| Formula | Space group | System | Method | Remark | Result |
|---|---|---|---|---|---|
| As4 In7 P1 Sb2 | R3m, no. 160 | neutral missing In atom (v(In)) (site 3 of 7), 42-atom supercell | r²SCAN | doubtful | net magnetic moment of the simulation cell (spin only) 0.000 μ_B; largest local spin magnetic moment μ_spin 0.000 μ_B |
| Ti5CuAl4 | P4/mmm | - | EAM (force field) | - | V/N 16.8 Å³ per atom |
| MnFe2Ge | F-43m | (110) surface, 4.0 Å film | r²SCAN | - | net spin moment 2.37 μ_B/atom |
| ordered Mg0.2Cd0.4Hg0.4S | I-4m2, no. 119 | (100) surface, slab thickness = 6.2 Å | PBEsol | - | ionization energy 5.60 eV |
| Al2 Au1 Mg8 | Immm, no. 71 | (001) surface, slab thickness = 14.3 Å | PBEsol | doubtful | average DOS within approximately ±0.2 eV of the Fermi level 0.395 states/eV per atom |
| Ag1 Ca2 In8 | P4/mmm, no. 123 | neutral missing Ag atom (v(Ag)), relative to the pure elements, supercell of 44 atoms | r2SCAN+D4 | - | formation energy E_f 0.32 eV |
| ordered PbZr0.5Ti0.5O3 | R3m, no. 160 | - | optB86b-vdW | - | computed largest energy gap near the Fermi level 2.641 eV; computed E_LUMO − E_HOMO 2.641 eV |
| LaGe2NbO8 | I-4 | neutral Nb vacancy, 60-atom cell | TM | - | net magnetic moment of the simulation cell (spin only) 3 μ_B; largest local spin magnetic moment μ_spin 0.421 μ_B |
| Ni3 Sn4 | R-3m, no. 166 | (0001) surface, slab thickness = 8.7 Å | HSE06 | doubtful | vacuum work function 3.83 eV |
| Ba1 Ge2 Ni1 Sn1 | I4mm, no. 107 | - | PBEsol | - | B_0 75 GPa |
| Al2 Ge1 O9 Ti2 | C2/m, no. 12 | substitutional P impurity at the O site (P(O)) (site 3 of 7), sublattice concentration 1/18 | HSE06 | - | energy of substitution 4.62 eV |
| Au1 P4 Sn5 | I4/mmm, no. 139 | (100) surface, slab thickness = 7.8 Å | HSE06 | doubtful | average DOS within approximately ±0.2 eV of the Fermi level 0.308 states/eV per atom |
| ordered Sn0.5Ge0.5Se2 | P21/m, no. 11 | free-standing 2D crystal, 2-layer | HSE06+D3 | - | computed minimum vertical band gap 1.038 eV |
| ordered W0.75Mo0.25Si2 | P4/mmm, no. 123 | neutral missing W atom (v(W)) (site 1 of 2), relative to the pure elements, supercell of 48 atoms | BEEF-vdW | doubtful: it includes the strain energy of another functional's geometry | formation energy E_f 3.60 eV |
| Al2 Ti1 | I41/amd, no. 141 | neutral missing Ti atom (v(Ti)), in the titanium-rich limit, using a cell of 24 atoms | SevenNet-0 (machine-learned potential) | - | formation energy E_f 1.80 eV |
| Ge1 Nb1 Ru3 Si2 Ta2 | Amm2, no. 38 | - | N12 | - | V/N 14.8 Å³ per atom |
| Sr4Mg3Ag | P4/mmm | (110) surface, 11.4 Å film | HISS | doubtful | average DOS within approximately ±0.2 eV of the Fermi level 0.813 states/eV per atom |
| Cu3 Hf1 Zr1 | Cmcm, no. 63 | (010) surface, slab thickness = 12.6 Å | LDA+SOC | doubtful: it includes the strain energy of another functional's geometry | surface energy γ 1.95 J m-2 |
| RaAgPoF | P4/nmm | (100) surface, 9.4 Å film | PBEsol | - | electron affinity χ 2.92 eV |
| Al5 Cu1 | - | film, in (110) orientation,, thickness ≈ 9 Å, indexed as {111} in the underlying cubic cell, Mg substituted for the outermost Al | HSEsol | - | vacuum work function 3.78 eV |
| ordered In0.75Al0.25Sb | C2/m, no. 12 | (100) surface, slab thickness = 7.0 Å | r²SCAN | doubtful | vacuum work function 4.16 eV |
| K1 Li1 Sb1 Tl1 | R3m, no. 160 | (11-20) surface, slab thickness = 7.1 Å | HSE06 | - | ionization energy 3.78 eV |
| As2 Mo2 P1 | Imm2, no. 44 | - | r²SCAN | - | ΔE_f -0.34 eV per atom |
| G-phase Ti6Ni7Al16 | - | substitutional Sn impurity at the Al site (Sn(Al)) (12-fold site), sublattice concentration 1/16 | LDA | - | average DOS within approximately ±0.4 eV of the Fermi level 0.461 states/eV per atom |
| CaBiSe2Br | C2/m | - | r2SCAN+D3(BJ) | doubtful: it includes the strain energy of another functional's geometry | ΔE_f -1.41 eV per atom |
| Ru6 Si5 Ti1 | Cmmm, no. 65 | - | PET-OMat-S (machine-learned potential) | - | B_0 241 GPa |
| ScSi2TaO8 | I-4m2 | - | LDA | doubtful: it includes the strain energy of another functional's geometry | ΔE_f -3.31 eV per atom |
| AcZn2VN4 | I-42m | (100) surface, 5.3 Å film | BEEF-vdW | - | electron affinity χ 4.31 eV |
| YAgSe2 | P-3m1 | (11-20) surface, 16.1 Å film | optB88-vdW | - | computed minimum vertical band gap 1.598 eV |
| Al6 Ni3 Pt1 Ru2 | P4/mmm, no. 123 | substitutional Fe impurity at the Ru site (Fe(Ru)), sublattice concentration 1/8 | vdW-DF2 | - | average DOS within approximately ±0.4 eV of the Fermi level 0.402 states/eV per atom |
| Sc2CrF8 | C2/m | (110) surface, 5.1 Å film | HSE06 | - | ionization energy 7.43 eV |
| Hf2 Ni1 Si2 | C2/m, no. 12 | neutral missing Ni atom (v(Ni)), relative to the pure elements, supercell of 30 atoms | r2SCAN+rVV10 | doubtful: it includes the strain energy of another functional's geometry | formation energy E_f 2.03 eV |